Calculated properties

crystal & case & functional & remark & result \\
\hline
SiBr adsorbed on the Si-terminated TaSi$_{2}$(10$\bar{1}$2) surface & - & optB88-vdW//rev-vdW-DF2 & the same calculation in rev-vdW-DF2 missed its lab check & E$_{form}$ (ref. SiH$_{4}$(g), HBr(g), H$_{2}$(g)) -1.53 eV \\
Cu$_{2}$O(100) model of the Cu native oxide, with 5.6 bridging OH sites per nm² & MoCl5 adsorbed on a full inhibitor layer of ethanol (bound by EtOH + OH* → C2H5O* + H2O; 5.6 per nm²), 1.43 nm² supercell, gas pressure 10 Pa & transition-state theory on r²SCAN+rVV10 & not checked against measurements; the adsorbed precursor is ionized, so this holds only at about one per cell; with estimated vibrations & log10 of the equilibrium fractional coverage by the intact molecule at 400 °C, ignoring reactions -5.2 \\